{"compound": "N₂O* → N₂* + O* step on an Rh(111) slab with 2.5 Me-amd per nm² already adsorbed", "system": "1.57 nm² cell, Me-amd: N,N'-dimethylacetamidinate", "method": "harmonic transition-state theory on r²SCAN+rVV10//rev-vdW-DF2", "remark": "the same calculation in rev-vdW-DF2 missed its lab check on clean surfaces' barriers; the slab's lower magnetic state isn't used", "decadic logarithm of the forward rate coefficient in s⁻¹ at 200 °C": 12.5, "decadic logarithm of the forward rate coefficient in s⁻¹ at 300 °C": 12.5, "decadic logarithm of the forward rate coefficient in s⁻¹ at 400 °C": 12.6, "lg(k_rev/s⁻¹) at 300 °C, site-normalised, unit coverages": -9.7, "log10 γ (reaction probability per gas-phase collision with the surface, no blocking by the layer, 300 °C)": 0.0}
{"compound": "CH₃CH₂I* → CH₃CHI* + H* on Ir(111) already carrying 7.8 × 10¹⁴ CO/cm²", "system": "1.03 nm² cell", "method": "harmonic transition-state theory on rev-vdW-DF2", "remark": "this method missed its lab check on clean surfaces' barriers; the layer rearranges into a higher form than its reference, and a lower one may exist; the barrier may be too high, as the path starts above the reactants' lowest state", "decadic logarithm of the forward rate coefficient in s⁻¹ at 200 °C": -2.8, "decadic logarithm of the forward rate coefficient in s⁻¹ at 300 °C": -0.2, "decadic logarithm of the forward rate coefficient in s⁻¹ at 400 °C": 1.7}
{"compound": "the reaction CH3CH2OH* → CH2CH2OH* + H* on Ru(0001) precovered with 9.8 O per nm²", "system": "1.02 nm² cell", "method": "harmonic transition-state theory on optB88-vdW//rev-vdW-DF2", "remark": "the same calculation in rev-vdW-DF2 missed its lab check on clean surfaces' barriers", "decadic logarithm of the forward rate coefficient in s⁻¹ at 200 °C": 1.7, "decadic logarithm of the forward rate coefficient in s⁻¹ at 300 °C": 3.4, "decadic logarithm of the forward rate coefficient in s⁻¹ at 400 °C": 4.7, "lg(k_rev/s⁻¹) at 300 °C, site-normalised, unit coverages": 10.5}
{"compound": "the reaction Mo((CH3)3CN)2(N(CH3)2)2* → Mo(CH3C(CH2)(CH3)N)((CH3)3CN)(N(CH3)2)2* + H* on Mo(321) precovered with 1.8 (CH3)3CN per nm²", "system": "1.67 nm² cell", "method": "harmonic transition-state theory on rev-vdW-DF2", "remark": "this method missed its lab check on clean surfaces' barriers; it may split as it lands; may be too fast, as any rise to the separated fragments isn't counted", "decadic logarithm of the forward rate coefficient in s⁻¹ at 200 °C": 8.8, "decadic logarithm of the forward rate coefficient in s⁻¹ at 300 °C": 9.4, "decadic logarithm of the forward rate coefficient in s⁻¹ at 400 °C": 9.7}